Relaxed structures from a DFT study of C2 adsorbed on Al/Co-terminated CoAl(110) precovered with 3.3 I per nm²

They can include metastable forms and reference structures, such as a clean host or a free molecule. Learned potentials proposed many of the starting structures, and made any amorphous part.

A slab (Al32C2Co32I3), relaxed in rev-vdW-DF2 with the first 32 atoms held:
69
Lattice="9.8332 0 0 -3.2777 9.2708 0 0 0 22.5" pbc="T T F"
Al 0 0 6
Co 2.458 0 6
Al 4.917 0 6
Co 7.375 0 6
Co -0.819 2.318 6
Al 1.639 2.318 6
Co 4.097 2.318 6
Al 6.555 2.318 6
Al -1.639 4.635 6
Co 0.819 4.635 6
Al 3.278 4.635 6
Co 5.736 4.635 6
Co -2.458 6.953 6
Al 0 6.953 6
Co 2.458 6.953 6
Al 4.917 6.953 6
Co 0.819 1.159 8.007
Al 3.278 1.159 8.007
Co 5.736 1.159 8.007
Al 8.194 1.159 8.007
Al 0 3.477 8.007
Co 2.458 3.477 8.007
Al 4.917 3.477 8.007
Co 7.375 3.477 8.007
Co -0.819 5.794 8.007
Al 1.639 5.794 8.007
Co 4.097 5.794 8.007
Al 6.555 5.794 8.007
Al -1.639 8.112 8.007
Co 0.819 8.112 8.007
Al 3.278 8.112 8.007
Co 5.736 8.112 8.007
Co 2.455 0.002 9.997
Al 4.917 0 10.04
Co -0.818 2.316 9.997
Al 1.638 2.318 10.009
Co 4.094 2.321 9.997
Al 6.555 2.319 9.998
Co 0.821 4.635 9.997
Al 3.278 4.638 10.019
Co 5.747 4.643 10.021
Al 8.192 4.637 10.04
Co 7.372 6.94 10.021
Al -0.001 6.953 9.998
Co 2.459 6.968 10.021
Al 4.916 6.954 9.991
Co 4.084 9.265 10.021
Al 6.553 9.269 10.019
Al 3.339 1.115 12.044
Al 8.258 1.098 12.04
Co 0.852 1.207 11.986
Co 5.757 1.244 11.976
Co 2.423 3.429 11.986
Co 7.354 3.394 11.977
Al -0.063 3.521 12.045
Al 4.852 3.539 12.04
Co -0.748 5.842 11.976
Al 1.717 5.755 12.04
Co 4.151 5.874 11.967
Co 5.679 8.034 11.967
Co 0.746 8.064 11.976
Al -1.719 8.152 12.04
Al 6.701 5.691 12.243
Al 3.13 8.216 12.238
C 5.449 6.576 13.449
C 4.378 7.334 13.45
I 1.641 2.316 14.222
I 6.548 2.322 14.218
I -0.006 6.958 14.218

A slab (Al32C2Co32I3), relaxed in rev-vdW-DF2 with the first 32 atoms held:
69
Lattice="9.8332 0 0 -3.2777 9.2708 0 0 0 22.5" pbc="T T F"
Al 0 0 6
Co 2.458 0 6
Al 4.917 0 6
Co 7.375 0 6
Co -0.819 2.318 6
Al 1.639 2.318 6
Co 4.097 2.318 6
Al 6.555 2.318 6
Al -1.639 4.635 6
Co 0.819 4.635 6
Al 3.278 4.635 6
Co 5.736 4.635 6
Co -2.458 6.953 6
Al 0 6.953 6
Co 2.458 6.953 6
Al 4.917 6.953 6
Co 0.819 1.159 8.007
Al 3.278 1.159 8.007
Co 5.736 1.159 8.007
Al 8.194 1.159 8.007
Al 0 3.477 8.007
Co 2.458 3.477 8.007
Al 4.917 3.477 8.007
Co 7.375 3.477 8.007
Co -0.819 5.794 8.007
Al 1.639 5.794 8.007
Co 4.097 5.794 8.007
Al 6.555 5.794 8.007
Al -1.639 8.112 8.007
Co 0.819 8.112 8.007
Al 3.278 8.112 8.007
Co 5.736 8.112 8.007
Al 4.935 0.001 10.048
Co 7.392 0.015 10.026
Al 1.644 2.318 9.982
Co 4.098 2.324 10.019
Al 6.559 2.317 10.007
Co 9.01 2.312 10.029
Co 0.817 4.625 10.01
Al 3.274 4.628 10.04
Co 5.723 4.637 9.998
Al 8.187 4.628 10.024
Co -2.454 6.941 9.986
Co 2.464 6.945 10.011
Al 0.015 6.95 10
Al 4.917 6.955 10.004
Co -0.8 9.26 9.991
Al 6.554 9.262 10.012
Co 0.998 1.079 11.896
Co 5.872 1.205 12.008
Co 2.403 3.303 12.04
Co 7.295 3.429 11.96
Al 6.627 5.745 12.04
Co -0.784 5.871 11.963
Co 4.141 5.856 11.985
Co 0.802 8.036 12.002
Al -1.672 8.103 12.027
Co 5.721 8.062 11.964
Al 3.424 1.089 12.096
Al 4.82 3.53 12.078
Al -0.127 3.599 12.064
Al 1.731 5.698 12.058
Al 3.238 8.162 12.061
Al 8.389 1.162 12.293
C 1.225 2.541 13.275
C 0.048 1.976 13.472
I 6.346 2.485 14.249
I 0.121 6.798 14.223
I 4.991 6.938 14.222

A slab (Al32Co32I3), relaxed in rev-vdW-DF2 with the first 32 atoms held:
67
Lattice="9.8332 0 0 -3.2777 9.2708 0 0 0 22.5" pbc="T T F"
Al 0 0 6
Co 2.458 0 6
Al 4.917 0 6
Co 7.375 0 6
Co -0.819 2.318 6
Al 1.639 2.318 6
Co 4.097 2.318 6
Al 6.555 2.318 6
Al -1.639 4.635 6
Co 0.819 4.635 6
Al 3.278 4.635 6
Co 5.736 4.635 6
Co -2.458 6.953 6
Al 0 6.953 6
Co 2.458 6.953 6
Al 4.917 6.953 6
Co 0.819 1.159 8.007
Al 3.278 1.159 8.007
Co 5.736 1.159 8.007
Al 8.194 1.159 8.007
Al 0 3.477 8.007
Co 2.458 3.477 8.007
Al 4.917 3.477 8.007
Co 7.375 3.477 8.007
Co -0.819 5.794 8.007
Al 1.639 5.794 8.007
Co 4.097 5.794 8.007
Al 6.555 5.794 8.007
Al -1.639 8.112 8.007
Co 0.819 8.112 8.007
Al 3.278 8.112 8.007
Co 5.736 8.112 8.007
Co 7.367 0.005 9.995
Al 1.639 2.318 10.013
Co 4.099 2.317 10.004
Al 6.555 2.318 10.016
Co 9.012 2.318 10.004
Co 0.818 4.637 10.004
Al 3.279 4.637 10.023
Co 5.744 4.63 9.995
Co -2.451 6.947 9.995
Al 0 6.953 10.016
Co 2.45 6.959 9.995
Al 4.916 6.953 9.988
Co -0.818 9.269 10.004
Al 6.554 9.269 10.023
Al 8.185 4.642 10.051
Al 1.648 9.264 10.051
Co 4.138 5.852 11.923
Co 5.695 8.055 11.923
Al 3.351 1.107 12.049
Co 0.855 1.21 11.992
Co 5.778 1.215 11.999
Co 2.422 3.426 11.992
Co 7.333 3.421 12
Al -0.074 3.529 12.049
Co -0.781 5.852 11.999
Co 0.78 8.054 11.999
Al 8.264 1.093 12.061
Al 4.846 3.543 12.061
Al 1.725 5.75 12.061
Al 6.577 5.779 12.128
Al 3.256 8.128 12.128
Al -1.725 8.156 12.061
I 1.641 2.316 14.223
I 6.555 2.318 14.245
I 0 6.953 14.245
